r2SCAN+rVV10 run on vacuum-separated Hf₀.₅Zr₀.₅O₂ (001) slab containing 6 cation planes and constructed from the non-centrosymmetric orthorhombic structure (space group Pca2_1), polar c axis, alternate Hf and Zr layers, 1 × 2 in-plane cell, OH⁻/H⁺ passivation (2 of each, OH⁻ on the positive face, H⁺ on the negative face), 2 Nd-for-Hf substitution and 1 O vacancy per 53 Å² cell, dopants in the outermost cation plane at the negative face (remark: not checked against measurements) finished: mean Nd ECoN = 5.2, average Nd bond length = 2.346 Å, average Bader charge on the neodymium atoms = 2.19 e, smallest neodymium–neodymium spacing = 5.06 Å, shortest Nd–V_O distance = 1.76 Å, mean per-bond change in bond vector at large distances from the dopants = 0.02 Å